| Compound | Symmetry | Functional | Remark | V/N [Å³ per atom] |
|---|---|---|---|---|
| orthorhombic Sr2Ir2CuSi3 | No. 38 | DFT (r2SCAN) | - | 18.9 |
| tetragonal TiPd2 | No. 139 | DFT (LDA) | - | 14.5 |
| trigonal ordered AgZnIn0.75Ga0.25 | No. 156 | DFT (r2SCAN) | - | 18.3 |
| monoclinic MnCoO4 | No. 12 | rVV10 | doubtful | 10.2 |